Crystal	Space group	Theory	Lowest optical phonon frequency at Γ (imaginary shown as negative) [1/cm]
Ta2Ni2Sn	Cmmm	HISS	75.31